DFT results

Within PBEsol on HSE06 geometries, Ag on the Zn site neighboring a Li interstitial in wurtzite zinc oxide (charge +1, spin 1/2, about Cs symmetry, nucleus: Zn with 4 O at 1.95 to 1.99 Å, 2.97 Å from the atom with the most spin, mean of 2 alike) (remark: the isotropic part lacks core polarization) is found to have an isotropic hyperfine coupling constant of ⁶⁷Zn of -5.19 MHz and a ⁶⁷Zn anisotropic hyperfine constant b (A∥ = a + 2b) of -1.25 MHz.